The (0001) surface of CaMg4Bi2Te2 [P-3m1] was studied in r²SCAN+rVV10, where its surface energy per unit area equals 0.11 J m⁻².
The (011) facet of AsTe<sub>5</sub> [#65] was studied in r²SCAN+rVV10, where its surface energy per unit area equals 0.37 J m⁻².